DFT results

According to r2SCAN+U and HSE06, CrTi2F9 (C2) has a highest longitudinal-optic (LO) polar mode frequency of 719 cm-1.
At the r2SCAN and r2SCAN+rVV10 level, zirconium trisulphide (P21/m) shows a highest longitudinal-optic (LO) polar mode frequency of 537 cm-1.
According to r2SCAN and HSE06, spinel manganese thiochromite (Fd-3m) has a highest longitudinal-optic (LO) polar mode frequency of 390 cm-1.
At the r2SCAN and r2SCAN+rVV10 level, RbAs (P212121) shows a highest longitudinal-optic (LO) polar mode frequency of 211 cm-1.
At the r2SCAN level, Mg2SnSiP4 (I-4) shows a highest longitudinal-optic (LO) polar mode frequency of 488 cm-1.
At the r2SCAN+U and HSE06 level, K2NiF4-type K2FeF4 shows a highest longitudinal-optic (LO) polar mode frequency of 484 cm-1.
At the r2SCAN+U and HSE06 level, Mn3Ga2O8 (C2/m) shows a highest longitudinal-optic (LO) polar mode frequency of 819 cm-1.
According to r2SCAN and HSE06, CoCr2Se3S (Cm) has a highest longitudinal-optic (LO) polar mode frequency of 346 cm-1.
According to r2SCAN, Ag3SiF7 (Cm) has a highest longitudinal-optic (LO) polar mode frequency of 787 cm-1.
According to r2SCAN and r2SCAN+rVV10, BiSiTe3 (R-3) has a highest longitudinal-optic (LO) polar mode frequency of 354 cm-1.
According to r2SCAN, half-Heusler TiIrSb (F-43m) has a highest longitudinal-optic (LO) polar mode frequency of 264 cm-1.
At the r2SCAN level, rhombohedral LaAlO3 (R-3c) shows a highest longitudinal-optic (LO) polar mode frequency of 729 cm-1.
According to r2SCAN and r2SCAN+rVV10, CdInBr3 (Pnma) has a highest longitudinal-optic (LO) polar mode frequency of 173 cm-1.
At the r2SCAN level, CaCu2F8 (I422) shows a highest longitudinal-optic (LO) polar mode frequency of 709 cm-1.
According to r2SCAN and HSE06, Gd3AlO6 (Cmc21) has a highest longitudinal-optic (LO) polar mode frequency of 790 cm-1.
According to r2SCAN, ZnGaON (Pmc21) has a highest longitudinal-optic (LO) polar mode frequency of 779 cm-1.
At the r2SCAN and r2SCAN+rVV10 level, Sr2OI2 (Ibam) shows a highest longitudinal-optic (LO) polar mode frequency of 433 cm-1.
According to r2SCAN and HSE06, double perovskite Sr2TmRuO6 has a highest longitudinal-optic (LO) polar mode frequency of 740 cm-1.
According to r2SCAN, CaCu2O2 (I41/amd) has a highest longitudinal-optic (LO) polar mode frequency of 686 cm-1.
According to r2SCAN, BaI2·2H2O (C2/c) has a highest longitudinal-optic (LO) polar mode frequency of 3584 cm-1.
At the r2SCAN+rVV10 and HSE06 level, CoPt3O8 (R-3m) shows a highest longitudinal-optic (LO) polar mode frequency of 670 cm-1.
According to r2SCAN, scheelite-type lanthanum orthoarsenate has a highest longitudinal-optic (LO) polar mode frequency of 882 cm-1.
According to r2SCAN, Ba4SrAu2O8 (I4/mmm) has a highest longitudinal-optic (LO) polar mode frequency of 563 cm-1.
According to r2SCAN+U and HSE06, BaMn(AsO4)2 (C2/m) has a highest longitudinal-optic (LO) polar mode frequency of 935 cm-1.
At the r2SCAN level, MgSO4 (Cmcm) shows a highest longitudinal-optic (LO) polar mode frequency of 1301 cm-1.
According to r2SCAN, RbCd(NO2)3 (R3) has a highest longitudinal-optic (LO) polar mode frequency of 1397 cm-1.
According to r2SCAN, BaGaSbO5 (C2/c) has a highest longitudinal-optic (LO) polar mode frequency of 815 cm-1.
According to r2SCAN and r2SCAN+rVV10, CuAlSnSe4 (I-4) has a highest longitudinal-optic (LO) polar mode frequency of 370 cm-1.
According to r2SCAN, Sr2C3 (Fdd2) has a highest longitudinal-optic (LO) polar mode frequency of 1755 cm-1.
At the r2SCAN level, BiB2O4F (P32) shows a highest longitudinal-optic (LO) polar mode frequency of 1164 cm-1.
According to r2SCAN, SrMg2CrN4 (Pmn21) has a highest longitudinal-optic (LO) polar mode frequency of 912 cm-1.
According to r2SCAN, SrCaF4 (I41/amd) has a highest longitudinal-optic (LO) polar mode frequency of 431 cm-1.